DFT results

crystal, case, functional, remark, result
interstitial H near the SiO2/Al0.25Ga0.75N interfaces on both polar faces, "1.0 Å into the amorphous SiO2 from interface 1, the metal face, (0001), of Al0.25Ga0.75N against SiO2, bonded to 1 O at charge +1, bonded to 1 Ga at charge -1, Fermi level at the VBM of Al0.25Ga0.75N, against H2 molecules", DFT (r2SCAN), "one site in one model; the H stays a proton, with its electrons on the stack's own atoms; not checked against measurements", E^f (q = 0) 0.66 eV
atomic Mo adsorbed on Si-terminated Mo3Si(110) precovered with 14.8 Si per nm², 1.35 nm² cell, RPBE//rev-vdW-DF2, the same calculation in rev-vdW-DF2 missed its lab check on clean surfaces; the layer has a lower arrangement that the search missed, E_form relative to bulk Mo 0.45 eV; ΔE_ads relative to the clean surface (positive = weaker adsorption) -0.64 eV
Al(CH3CH(CH2)CH3)Cp adsorbed on Al/Ru-terminated RuAl(110), -, r2SCAN+rVV10//rev-vdW-DF2, "the same calculation in rev-vdW-DF2 missed its lab check; an adsorbate's ring lies on the surface, and has nearly left its metal; some starts fell apart, so it may be short-lived; the slab's lower magnetic state isn't used", formation energy referenced to solid Al and gas-phase CH4 and H2 6.32 eV
"O_i defect in amorphous In-Zn oxide, cation ratio In:Zn = 2:1", "site whose q = 0 relaxed structure is a peroxide, In–O distances 2.21 and 2.37 Å to one O and 2.18 and 2.18 Å to its partner, n-type limit with EF at the CBM, ½O2 reservoir", hybrid DFT (HSE06), "a learned potential made the glass; not checked against measurements, and a related check on crystals missed; a single hole may be bound too weakly; one site in one model; includes a lasting rearrangement of the glass", defect formation energy E^f[X^q] for q = -1 0.86 eV
V_O defect in the interface region of a-La2O3 on a-HfO2, "site with 2 Hf and 2 La neighbors in amorphous HfO2, 0.5 Å away from interface 1, electron chemical potential at the a-La2O3 VBM, with respect to O2 molecules", DFT (r2SCAN), one site in one model; not checked against measurements, E^f (q = +1) 3.60 eV; E^f (q = 0) 6.60 eV; E^f (q = -1) 10.11 eV; E^f (q = -2) 13.85 eV
CH3C(O)CHC(CH2)O on Rh(100), -, RPBE//rev-vdW-DF2, the same calculation in rev-vdW-DF2 missed its lab check, "reaction energy to form it from the gases CH4, H2O and H2 6.57 eV"
Ni(CH3CH(CH3)NCHCHNC(CH3)CH3) adsorbed on Ni/Si-terminated NiSi(010) (axes b < a < c), -, r2SCAN+rVV10//rev-vdW-DF2, the same calculation in rev-vdW-DF2 missed its lab check, "formation energy ΔEf with respect to solid nickel and gaseous CH4, NH3 and H2 5.67 eV"
Zn_i near the a-Al2O3/a-InGa3Zn2O8 interface, "4.8 Å into the amorphous Al2O3 from interface 2, bonded to 4 O at charge +2, Fermi level at the VBM of amorphous InGa3Zn2O8, against hcp Zn", DFT (r2SCAN), one site in one model; not checked against measurements, E^f (q = +2) -4.20 eV
one F atom replacing one O atom in amorphous In-Ga oxide (In:Ga atomic ratio 3:1), "at an O site with original Ga–O bonds of 1.89 and 1.98 Å and In–O bonds of 2.15 and 2.45 Å, EF at the CBM, referenced to ½F2 and ½O2", HSE06 (relaxed in HSE06), a learned potential made the glass; not checked against measurements; one site in one model; includes a lasting rearrangement of the glass, defect formation energy E^f[X^q] for q = +1 -1.10 eV
PH2 adsorbed on Al/Cu-terminated η2-CuAl(001) (axes b < c < a), -, optB88-vdW//rev-vdW-DF2, the same calculation in rev-vdW-DF2 missed its lab check, ΔE_form (ref. PH3(g) and H2(g)) -1.31 eV
atomic oxygen on Ru(10-15) at a preadsorbed ethylbenzene coverage of 1.8 nm⁻², "1.69 nm² cell, PhEt: ethylbenzene", rev-vdW-DF2, this method missed its lab check on clean surfaces, ΔE_form (ref. H2O(g) and H2(g)) -0.88 eV
H interstitial at the SiO2/Si0.75Ge0.25(110) interface (Si0.75Ge0.25 strained to Si), "2.2 Å into the Si0.75Ge0.25 from interface 1, bonded to 2 Si at charge +1, bonded to 1 Si at charge -1, Fermi level at the VBM of Si0.75Ge0.25, against H2 molecules", DFT (r2SCAN), one site in one model; not checked against measurements, E^f (q = +1) 0.98 eV; E^f (q = 0) 1.07 eV; E^f (q = -1) 1.61 eV
SiH3 adsorbed on F-precovered Mo(321) with 10.8 F atoms per nm², 1.11 nm² surface supercell, rev-vdW-DF2, "this method missed its lab check on clean surfaces; the layer rearranges into a higher form than its reference, and a lower one may exist", ΔE_form (ref. SiH4(g) and H2(g)) -0.78 eV; ΔE_ads relative to the clean surface (positive = weaker adsorption) 1.65 eV
an O vacancy near the interface of HfO2/SiO2 on Si(001), "3.6 Å into the amorphous HfO2 from interface 3, the second interface of SiO2 with HfO2, at a site bonded to 3 Hf, Fermi level at the VBM of Si, against O2 molecules", hybrid DFT (HSE06), one site in one model; not converged with the cell's size; a lower structure may be missing; not checked against measurements, E^f (q = +2) 5.18 eV
CoH(PF3)2/CoSi2(110) with mixed Co/Si termination, -, r2SCAN+rVV10//rev-vdW-DF2, the same calculation in rev-vdW-DF2 missed its lab check, "formation energy ΔEf with respect to solid cobalt and gaseous HF, PH3 and H2 -5.97 eV"
O_i near the a-Al2O3/a-InGaZnO4 interface, "1.5 Å into the amorphous InGaZnO4 from interface 2, bonded to 1 Al + 1 O at charge 0, bonded to 1 Al + 2 In at charge -2, Fermi level at the VBM of amorphous InGaZnO4, against O2 molecules", HISS, one site in one model; not converged with the cell's size; not checked against measurements, E^f (q = -1) 3.45 eV
V_Si near the interface of Hf0.5Zr0.5O2 over SiO2 on Si(001), "1.7 Å from interface 1 into the Si, upper (001) Si face in contact with SiO2, 4×Si bonds at the site, EF at Si valence-band top, chemical potential from Si", HISS, one site in one model; a nearby site is lower; a lower state of another sort isn't counted; includes a wider rearrangement of the stack; not converged with the cell's size; not checked against measurements, E^f (q = -2) 6.45 eV
O vacancy near the interface of a nitrided SiO2 film on Si(001), "0.9 Å into the Si from interface 1, at a site bonded to 2 Si, Fermi level at the VBM of Si, against O2 molecules", HISS, one site in one model; not checked against measurements, E^f (q = 0) 4.92 eV; E^f (q = -1) 8.22 eV; E^f (q = -2) 10.12 eV
interstitial H near the interface of HfO2 on Ga-terminated GaAs(001), "0.1 Å into the GaAs from interface 2, the lower cation-terminated (001) face of GaAs against HfO2, bonded to 1 O at charge +1, bonded to 1 Ga + 1 Hf at charge -1, Fermi level at the VBM of GaAs, against H2 molecules", hybrid DFT (HSE06), "one site in one model; the H stays a proton, with its electrons on the stack's own atoms; not checked against measurements", E^f (q = 0) 0.92 eV
oxygen vacancy near the interface between amorphous Al2O3 and ZnO(11-20), "2.3 Å inside amorphous Al2O3 from interface 2, site coordinated by 3 Al, Fermi level at the valence band maximum of ZnO, relative to O2 molecules", DFT (r2SCAN), one site in one model; a nearby site is lower; a lower state of another sort isn't counted; not converged with the cell's size; a lower structure may be missing; not checked against measurements, E^f (q = +2) 3.31 eV
In_i near the a-HfO2/a-InGaZn4O7 interface, "0.4 Å into the amorphous HfO2 from interface 1, bonded to 4 O at charge +3, bonded to 3 O at charge +1, Fermi level at the VBM of amorphous InGaZn4O7, against tetragonal In", hybrid DFT (HSE06), one site in one model; includes a wider rearrangement of the stack; the defect moves or rebonds away from this site; not converged with the cell's size; a hybrid's energy for a metal is a doubtful reference; not checked against measurements, E^f (q = +2) -2.89 eV; E^f (q = +1) -0.37 eV
Ti(NH2)Cp2 adsorbed on N/Ti-terminated TiN(100), -, optB88-vdW//rev-vdW-DF2, the same calculation in rev-vdW-DF2 missed its lab check, "formation energy ΔEf with respect to solid titanium and gaseous CH4, NH3 and H2 7.65 eV"
a-InGaZnO (In:Ga:Zn = 2:3:1) with one O atom replaced by F, "O site, host distances d(O–Ga) = 1.88, 2.02 Å, d(O–Zn) = 2.12 Å, d(O–In) = 2.22 Å, EF = E_CBM, μ = ½E(F2) and ½E(O2)", HSE06 (relaxed in HSE06), a learned potential made the glass; not checked against measurements; one site in one model; includes a lasting rearrangement of the glass, defect formation energy E^f[X^q] for q = +1 -0.82 eV
Ti on the Si site near the interface of Si4O5N2 on Si(001), "1.5 Å into the amorphous Si4O5N2 from interface 2, at a site bonded to 1 N + 3 O, Fermi level at the VBM of Si, against hcp Ti and Si", HISS, one site in one model; a hybrid's energy for a metal is a doubtful reference; not checked against measurements, E^f (q = 0) -0.13 eV; E^f (q = -1) 1.72 eV